First-principles data

monoclinic Mg6Cd3Tl [P2_1/m, #11] by DFT-r2SCAN -> spin polarization of the current (negative for minority spin) 0.00 %, minimum plasma frequency over all directions 4.65 eV, largest principal value of the plasma frequency tensor 5.37 eV, ρλ product 17.0 10⁻¹⁶ Ω m², ρ_0λ along the optimal transport axis 15.2 10⁻¹⁶ Ω m², product of bulk resistivity and mean free path along the least favourable axis 20.0 10⁻¹⁶ Ω m²
orthorhombic MgHg2Te3 [Imm2, #44] by DFT-r2SCAN -> ρ_calc 6.41 g cm⁻³, energy above the convex hull of competing phases 13 meV atom⁻¹, cohesion energy 2.05 eV atom⁻¹
SrNi3Ge2 [P63/mmc] by DFT-r2SCAN -> calculated energy band gap 0.00 eV
orthorhombic Y3Mg2Os [Cmmm, #65] by Ziman's formula (on r2SCAN's electron-phonon coupling, with PBEsol's spin-orbit correction) -> r2SCAN phonon-limited temperature coefficient of resistivity α at 300 K with any correction for spin-orbit coupling 0.359 % per K
monoclinic Sr2PtIn3 [Cm, #8] by DFT-r2SCAN -> magnetic moment 0.00 μ_B/atom
SrAlF5 [P21/c] by r2SCAN+rVV10 -> magnetic moment 0.00 μ_B/atom
cubic LiCu2Ge [Fm-3m, #225], wavelength: 633, thickness: 10 by PBEsol, from the optical spectrum -> Drude plasma energy ħω_p 7.66 eV
trigonal Ge3N4 [P31c, #159] by an optimally tuned hybrid with spin-orbit coupling -> calculated energy band gap 4.23 eV
monoclinic Cu2Ga2TeSe3 [C2, #5] by DFT-r2SCAN -> aa component of the lattice thermal conductivity tensor at 300 K (BTE with r2SCAN force constants) 7.55 W/(m·K), b-axis lattice thermal conductivity at 300 K from the Boltzmann transport equation with r2SCAN 6.51 W/(m·K), r2SCAN BTE lattice thermal conductivity along c at 300 K 7.05 W/(m·K), mean free path above which phonons carry half of the heat at 300 K (Boltzmann transport, r²SCAN) 174.2 nm, isotopically pure average lattice thermal conductivity at 300 K (r2SCAN, BTE) 7.14 W/(m·K), 4-phonon to total scattering rate ratio for heat-carrying modes (phonon BTE, r2SCAN, 300 K) 12.1 %
monoclinic Lu5GeS5 [C2/m, #12] by the bands' velocities (r2SCAN, with PBEsol's spin-orbit correction) -> Drude plasma frequency from r2SCAN, SOC-corrected where applicable 3.15 eV
Mg2Co5B4 [Fmmm] by DFT-PBEsol -> PBEsol orientation-averaged coefficient of linear thermal expansion α at 300 K in the full quasiharmonic approximation 7.7 ppm/°C, fraction of the positive contribution to thermal expansion canceled by modes with negative Grüneisen parameters at 300 K (PBEsol) 1 %
rhombohedral Ho2SnI2 [R-3m, #166] by r2SCAN+rVV10 -> formation enthalpy -1.28 eV atom⁻¹
La3Cu2Ge4 [C2/m] by DFT-r2SCAN -> mean interband contribution to Im ε between 800 and 2500 nm 21.1, spectrally averaged (700–1350 nm) volume-normalised absorption of a small nanosphere in water 4.9 μm² per μm³, spectrally averaged (400–700 nm) volume-normalised absorption of a small nanosphere in water 14.3 μm² per μm³
bazirite (BaZrSi3O9) by DFT-r2SCAN -> shear modulus 51 GPa, Young modulus 133 GPa
CoPd3Bi8 [P2/m], (10-2) surface, no spin by r2SCAN+rVV10 -> specific surface energy 0.86 J m⁻²
tetragonal Nd5GeSe4 [I4/m, #87] by DFT-r2SCAN -> r2SCAN plasma frequency 4.60 eV, 300 K resistivity of 8-nm-wide square nanowires calculated with the r²SCAN functional 38.8 micro-ohm cm, phonon contribution to the resistivity at 77 K (Ziman formula, r2SCAN meta-GGA) 4.98 micro-ohm cm, Drude mean free time of electrons at 300 K from the r2SCAN functional 8.7 fs, temperature coefficient of the phonon-limited resistivity at 300 K in r2SCAN 0.350 % per K, resistivity anisotropy ρ_max/ρ_min (r2SCAN) 1.16